DFT results

alpha-quartz SiO2 (P3_221), Ag replacing Si, 1/9 substitution by PBE (remark: doubtful) => change in cell volume per atom 3.220 %